Computed values

Crystal; Symmetry; Case; Functional; Remark; Result; observed
TiFr₂H₆; P-3m1; -; HSE06; -; "elastic constant C33 12.08 GPa; elastic constant C44 5.77 GPa; Hill-averaged Poisson ratio 0.267; longitudinal acoustic velocity (polycrystalline average) 2.030 km s⁻¹; transverse acoustic velocity vT in polycrystalline form 1.145 km s⁻¹; elastic-constant Debye temperature TD 138.9 K"; -
TiHfSe₄; Cm; -; PBEsol+DMFT; -; "maximum long-time d-shell magnetic moment in the paramagnetic phase 0.053 μ_B; max. d-shell μ_inst 1.455 μ_B"; -
Cd₂Li₂KRbTe₄; C222; -; r2SCAN; -; K0 20 GPa; -
AlB2-type vanadium diboride; P6/mmm; -2.4% equibiaxial strain in (0001); PET-OMat-S (machine-learned potential); -; "E(ε) − E(0) 20.85 meV per atom; mean in-plane stress (negative in compression) -17.77 GPa"; -
W₂ScNaO₈; P-3m1; -; r2SCAN; -; median optical transition energy 8.226 eV; -
Sn₅AuMn₄; P4/mmm; -; BEEF-vdW; -; theoretical band gap 0.00 eV; -
InMg₂SbO₆; R3; -; HSE06; doubtful; mh* (harmonic average over directions) 2.963 m₀; -
ZnPb₂MgTe₄; Pmm2; -; WC; -; mean atomic volume 37.6 Å³/atom; -
Pd₂IrGe₄; P-1; +2% strain applied along the [001] axis; mBEEF; -; electronic density of states near the Fermi level (within about 0.2 eV) 0.319 states/eV per atom; -
XeC₂O₄F₂; C2/m; pressurized to 1.5 GPa; rVV10; doubtful; mh* (harmonic average over directions) 3.465 m₀; -
Ni₂TiLaGe₂; P-3m1; +3% equibiaxial strain in (0001); AM05; -; electronic density of states near the Fermi level (within about 0.2 eV) 0.722 states/eV per atom; -
NiFe; Pm-3m; at the lattice parameters of FePd; WC; -; "electronic density of states near the Fermi level (within about 0.2 eV) 1.803 states/eV per atom; average Fermi velocity 2.469 10⁵ m/s; spin polarisation near the Fermi level -80.15 %; highest spin moment of any atom 3.009 μ_B"; unstrained Fe0.5Ni0.5 (alloy, Fm-3m): ordered moment = 2.6 μB (for Fe, neutron diffraction and magnetometry)